DFT results

When C₁₄H₂₀N₂NaO₂P (space group Cc) is calculated with r²SCAN+rVV10, the C44 is 5.2 GPa, the C55 is 3.7 GPa, the C66 is 5.4 GPa, the C15 is 0.2 GPa, the C25 is 2.1 GPa and the C35 is 0.3 GPa. When MgTi6S12 (space group C2/m) is calculated with r2SCAN meta-GGA, the C44 is 51.4 GPa, the C55 is 32.8 GPa, the C66 is 23.4 GPa, the C15 is -8.2 GPa, the C25 is -5.9 GPa and the C35 is -31.2 GPa. When NiMn₅(PO₄)₆ (space group R3) is calculated with r²SCAN+U, the formation enthalpy is -2.2 eV per atom. When NiZr₂S₄ (space group Cm) is calculated with r2SCAN meta-GGA, the V/N is 19 Å^3/atom. We ran r2SCAN meta-GGA on Pd5Au6Sn (space group Immm) and found that its worst-axis resistivity scaling figure of merit ρ0 × λ is 14.2 ×10⁻¹⁶ Ω m². When Hf₃Rh₂CuAl₃ (space group P6̄2m) is calculated with r2SCAN meta-GGA, the electric field gradient (EFG) Vzz at hafnium nuclei is 16.4 ×10²¹ V/m², the asymmetry parameter of the electric field gradient at Hf is 0.05, the magnitude of CQ(Hf) is 1340 MHz, the highest nuclear quadrupole resonance frequency of hafnium is 287 MHz, the electric field gradient (EFG) Vzz at rhodium nuclei is 15.5 ×10²¹ V/m² and the asymmetry parameter of the electric field gradient at Rh is 0.00. We ran r2SCAN meta-GGA on YScAu6 (space group Pmm2) and found that its absorption cross section per unit volume of a small sphere in water from 400 to 700 nm is 23 μm²/μm³ and its absorption cross section per unit volume of a small sphere in water from 700 to 1350 nm is 5.4 μm²/μm³. When Pb₃TeO₄I₂ (space group Amm2) is calculated with r2SCAN meta-GGA, the V/N is 23 Å^3/atom. When Na₃Sr₂YbBiAs₂ (space group Amm2) is calculated with r²SCAN+rVV10, the imaginary part of the interband dielectric function at 0.5 eV is 2.3, the imaginary part of the interband dielectric function at 0.75 eV is 1.9, the imaginary part of the interband dielectric function at 1 eV is 2.3, the imaginary part of the interband dielectric function at 1.25 eV is 1.6, the imaginary part of the interband dielectric function at 1.5 eV is 1.5 and the imaginary part of the interband dielectric function at 2 eV is 2.7. We ran r²SCAN+rVV10 on Ba3AgI2 (space group C2/m) and found that its electric field gradient (EFG) Vzz at silver nuclei is -4.06 ×10²¹ V/m² and its asymmetry parameter of the electric field gradient at Ag is 0.21. We ran r²SCAN+rVV10 on In2SnSe4 (space group P-42m) and found that its computed minimum direct energy gap is 1.17 eV and its computed band-gap energy (incl. SOC) is 0.37 eV. We ran r²SCAN+rVV10 shifted to the HSE06 gap on C6H10Cl2N2 (space group C2/c) and found that its refractive index n for 589 nm light polarised at 20° to the c axis is 1.61, its n (E ∥ b, λ = 589 nm) is 1.83 and its refractive index for 589 nm light polarised at an angle of 14° to the a-axis is 1.85.